Computed values

* orthorhombic In₄CuSr (Cmcm): r²SCAN intensity reflection coefficient at 450 nm 69 %, intensity reflection coefficient at 550 nm 72 %, intensity reflection coefficient at 633 nm 74 %, intensity reflection coefficient at 650 nm 74 %
* cubic Pu₂CeO₄ (Fd-3m): r2SCAN+U intensity reflection coefficient at 450 nm 15 %, intensity reflection coefficient at 550 nm 18 %, intensity reflection coefficient at 633 nm 20 %, intensity reflection coefficient at 650 nm 20 %
* orthorhombic SnAgTeS₄ (Imma): r²SCAN intensity reflection coefficient at 450 nm 45 %, intensity reflection coefficient at 550 nm 39 %, intensity reflection coefficient at 633 nm 34 %, intensity reflection coefficient at 650 nm 32 %
* tetragonal AlPt₂CaSi (I-4m2): r²SCAN intensity reflection coefficient at 450 nm 55 %, intensity reflection coefficient at 550 nm 71 %, intensity reflection coefficient at 633 nm 74 %, intensity reflection coefficient at 650 nm 74 %
* tetragonal AuZr₄Ge (P4/mcc): r²SCAN intensity reflection coefficient at 450 nm 46 %, intensity reflection coefficient at 550 nm 56 %, intensity reflection coefficient at 633 nm 58 %, intensity reflection coefficient at 650 nm 57 %
* orthorhombic ZnRu₆Ti₅ (Immm): r²SCAN intensity reflection coefficient at 450 nm 60 %, intensity reflection coefficient at 550 nm 59 %, intensity reflection coefficient at 633 nm 56 %, intensity reflection coefficient at 650 nm 56 %
* cubic Ga₃Zr (Pm-3m): r²SCAN intensity reflection coefficient at 450 nm 60 %, intensity reflection coefficient at 550 nm 54 %, intensity reflection coefficient at 633 nm 61 %, intensity reflection coefficient at 650 nm 62 %
* tetragonal Ag₂MgSc₃ (P4/mmm): r²SCAN intensity reflection coefficient at 450 nm 41 %, intensity reflection coefficient at 550 nm 46 %, intensity reflection coefficient at 633 nm 52 %, intensity reflection coefficient at 650 nm 53 %
* tetragonal Ag₃SbSe₄ (I-42m): r2SCAN+rVV10 intensity reflection coefficient at 450 nm 30 %, intensity reflection coefficient at 550 nm 25 %, intensity reflection coefficient at 633 nm 22 %, intensity reflection coefficient at 650 nm 21 %
* cubic PtMgCa₄ (F-43m): r²SCAN intensity reflection coefficient at 450 nm 55 %, intensity reflection coefficient at 550 nm 67 %, intensity reflection coefficient at 633 nm 70 %, intensity reflection coefficient at 650 nm 71 %
* tetragonal BiInPd₅ (P4/mmm): r²SCAN intensity reflection coefficient at 450 nm 59 %, intensity reflection coefficient at 550 nm 65 %, intensity reflection coefficient at 633 nm 69 %, intensity reflection coefficient at 650 nm 69 %
* cubic W₃Ta (Fm-3m): r²SCAN intensity reflection coefficient at 450 nm 52 %, intensity reflection coefficient at 550 nm 51 %, intensity reflection coefficient at 633 nm 59 %, intensity reflection coefficient at 650 nm 61 %
* Li3Pd (Fm-3m): r²SCAN intensity reflection coefficient at 450 nm 55 %, intensity reflection coefficient at 550 nm 65 %, intensity reflection coefficient at 633 nm 71 %, intensity reflection coefficient at 650 nm 72 %
* tetragonal Zn₄Au₃MgBa₂ (P-4m2): r²SCAN intensity reflection coefficient at 450 nm 58 %, intensity reflection coefficient at 550 nm 65 %, intensity reflection coefficient at 633 nm 70 %, intensity reflection coefficient at 650 nm 69 %
* tetragonal SnSc₂O₂ (I4/mmm): r²SCAN intensity reflection coefficient at 450 nm 33 %, intensity reflection coefficient at 550 nm 37 %, intensity reflection coefficient at 633 nm 38 %, intensity reflection coefficient at 650 nm 38 %
* hexagonal Ir₃NbY₂ (P6₃/mmc): r²SCAN intensity reflection coefficient at 450 nm 52 %, intensity reflection coefficient at 550 nm 52 %, intensity reflection coefficient at 633 nm 55 %, intensity reflection coefficient at 650 nm 55 %